According to r2SCAN + SOC, SrThBr6 (space group C2/m) has a r2SCAN gap with SOC of 4.17 eV. According to r2SCAN+rVV10, Cs₃Rb₂KH₆ (cesium rubidium potassium hydride) (space group C2/m) has an electric field gradient V_zz at Rb of 2.21 ×10²¹ V/m², an electric field gradient asymmetry η at the rubidium nucleus of 0.29, a Rb NQCC (absolute value) of 7.13 MHz, a highest pure quadrupole resonance frequency of rubidium of 3.62 MHz, an electric field gradient V_zz at K of 0.77 ×10²¹ V/m² and an electric field gradient asymmetry η at the potassium nucleus of 0.29.